Calculated properties

* WRh₂(101) surface (I4₁/amd), 7.6 Å thick layer: HSE (remark: doubtful: it includes the strain energy of another functional's geometry) E_surf 3.20 J m⁻²
* CaLa2Zn (P4mm), (110) surface, 5.2 Å film: HSE (remark: doubtful: it includes the strain energy of another functional's geometry) E_surf 0.62 J m⁻²